[DFT (r2SCAN)] Sc4RuRh3 [I4/mmm]: EFG tensor eigenvalue Vzz for Sc = 0.14 ×10²¹ V/m², electric field gradient asymmetry η at the scandium nucleus = 0.72, unsigned quadrupole coupling constant (QCC) of Sc = 0.763 MHz, highest ν_NQR(Sc) = 0.154 MHz, EFG tensor eigenvalue Vzz for Ru = 0.42 ×10²¹ V/m², electric field gradient asymmetry η at the ruthenium nucleus = 0.00
[DFT (r2SCAN)] La3Pd2Al4 [C2/m]: EFG tensor eigenvalue Vzz for Pd = 18.8 ×10²¹ V/m², electric field gradient asymmetry η at the palladium nucleus = 0.15, unsigned quadrupole coupling constant (QCC) of Pd = 301 MHz, highest ν_NQR(Pd) = 89.8 MHz
[DFT (r2SCAN)] Y₂MgRu₅B₂ (yttrium magnesium ruthenium boride) [P4/mbm, tetragonal]: EFG tensor eigenvalue Vzz for Y = 10.4 ×10²¹ V/m², electric field gradient asymmetry η at the yttrium nucleus = 0.38, EFG tensor eigenvalue Vzz for Mg = -0.46 ×10²¹ V/m², electric field gradient asymmetry η at the magnesium nucleus = 0.00, unsigned quadrupole coupling constant (QCC) of Mg = 2.22 MHz, highest ν_NQR(Mg) = 0.665 MHz
[r²SCAN+rVV10] NbBS [P-3m1, trigonal]: EFG tensor eigenvalue Vzz for Nb = -3.91 ×10²¹ V/m², electric field gradient asymmetry η at the niobium nucleus = 0.00, unsigned quadrupole coupling constant (QCC) of Nb = 30.2 MHz, highest ν_NQR(Nb) = 5.04 MHz, EFG tensor eigenvalue Vzz for B = -0.26 ×10²¹ V/m², electric field gradient asymmetry η at the boron nucleus = 0.00
[r²SCAN+U] Mg₃₀FeSnO₃₂ (magnesium iron tin oxide) [P4/mmm, tetragonal]: EFG tensor eigenvalue Vzz for Fe = 9.96 ×10²¹ V/m², electric field gradient asymmetry η at the iron nucleus = 0.00, EFG tensor eigenvalue Vzz for Sn = 0.38 ×10²¹ V/m², electric field gradient asymmetry η at the tin nucleus = 0.00
[DFT (r2SCAN)] CaCo₂As₂ (calcium cobalt arsenide) [I4/mmm, tetragonal]: EFG tensor eigenvalue Vzz for Ca = -1.05 ×10²¹ V/m², electric field gradient asymmetry η at the calcium nucleus = 0.00, unsigned quadrupole coupling constant (QCC) of Ca = 1.04 MHz, highest ν_NQR(Ca) = 0.222 MHz, EFG tensor eigenvalue Vzz for Co = -2.48 ×10²¹ V/m², electric field gradient asymmetry η at the cobalt nucleus = 0.00
[DFT (r2SCAN)] Na5V2N5 [C2/m]: EFG tensor eigenvalue Vzz for V = -4.94 ×10²¹ V/m², electric field gradient asymmetry η at the vanadium nucleus = 0.53, unsigned quadrupole coupling constant (QCC) of V = 6.21 MHz, highest ν_NQR(V) = 1.29 MHz
[DFT (r2SCAN)] Zr3Rh2IrGa3 [P-62m]: EFG tensor eigenvalue Vzz for Ga = 3.22 ×10²¹ V/m², electric field gradient asymmetry η at the gallium nucleus = 0.07, unsigned quadrupole coupling constant (QCC) of Ga = 13.3 MHz, highest ν_NQR(Ga) = 6.66 MHz
[r²SCAN+rVV10] RbLuZnS₃ (rubidium lutetium zinc sulfide) [Cmcm, orthorhombic]: EFG tensor eigenvalue Vzz for Rb = 2.62 ×10²¹ V/m², electric field gradient asymmetry η at the rubidium nucleus = 0.26, unsigned quadrupole coupling constant (QCC) of Rb = 8.46 MHz, highest ν_NQR(Rb) = 4.28 MHz, EFG tensor eigenvalue Vzz for Lu = 9.72 ×10²¹ V/m², electric field gradient asymmetry η at the lutetium nucleus = 0.32
[DFT (r2SCAN)] ScZr3Ti2 [P-62m]: EFG tensor eigenvalue Vzz for Sc = 2.97 ×10²¹ V/m², electric field gradient asymmetry η at the scandium nucleus = 0.00, unsigned quadrupole coupling constant (QCC) of Sc = 15.8 MHz, highest ν_NQR(Sc) = 3.38 MHz, EFG tensor eigenvalue Vzz for Zr = 3.78 ×10²¹ V/m², electric field gradient asymmetry η at the zirconium nucleus = 0.47
[DFT (r2SCAN)] ordered TaW₀.₈Mo₀.₂ [P4/mmm, tetragonal]: EFG tensor eigenvalue Vzz for Mo = -0.39 ×10²¹ V/m², electric field gradient asymmetry η at the molybdenum nucleus = 0.00, unsigned quadrupole coupling constant (QCC) of Mo = 0.207 MHz, highest ν_NQR(Mo) = 0.062 MHz
[DFT (r2SCAN)] Zr-Ti-Cu-In compound ZrTiCuIn [P4mm, tetragonal]: EFG tensor eigenvalue Vzz for In = -8.67 ×10²¹ V/m², electric field gradient asymmetry η at the indium nucleus = 0.00, unsigned quadrupole coupling constant (QCC) of In = 162 MHz, highest ν_NQR(In) = 27.0 MHz
[DFT (r2SCAN)] ScRh₂Ge (scandium rhodium germanide) [I4/mmm, tetragonal]: EFG tensor eigenvalue Vzz for Sc = -0.84 ×10²¹ V/m², electric field gradient asymmetry η at the scandium nucleus = 0.00, unsigned quadrupole coupling constant (QCC) of Sc = 4.47 MHz, highest ν_NQR(Sc) = 0.959 MHz, EFG tensor eigenvalue Vzz for Rh = 2.58 ×10²¹ V/m², electric field gradient asymmetry η at the rhodium nucleus = 0.00
[DFT (r2SCAN)] BaSn2O3 [C2/c]: EFG tensor eigenvalue Vzz for Ba = -14.7 ×10²¹ V/m², electric field gradient asymmetry η at the barium nucleus = 0.72, unsigned quadrupole coupling constant (QCC) of Ba = 84.1 MHz, highest ν_NQR(Ba) = 45.6 MHz, EFG tensor eigenvalue Vzz for Sn = -25.5 ×10²¹ V/m², electric field gradient asymmetry η at the tin nucleus = 0.43
[r²SCAN+rVV10] RbLiPtBr₆ (rubidium lithium platinum bromide) [P312, trigonal]: EFG tensor eigenvalue Vzz for Rb = -3.47 ×10²¹ V/m², electric field gradient asymmetry η at the rubidium nucleus = 0.00, unsigned quadrupole coupling constant (QCC) of Rb = 11.2 MHz, highest ν_NQR(Rb) = 5.60 MHz, EFG tensor eigenvalue Vzz for Li = 0.023 ×10²¹ V/m², electric field gradient asymmetry η at the lithium nucleus = 0.00
[DFT (r2SCAN)] Pd₆AlGe (palladium aluminum germanide) [P4/mmm, tetragonal]: EFG tensor eigenvalue Vzz for Al = -0.04 ×10²¹ V/m², electric field gradient asymmetry η at the aluminum nucleus = 0.00, unsigned quadrupole coupling constant (QCC) of Al = 0.143 MHz, highest ν_NQR(Al) = 0.043 MHz, EFG tensor eigenvalue Vzz for Ge = 0.79 ×10²¹ V/m², electric field gradient asymmetry η at the germanium nucleus = 0.00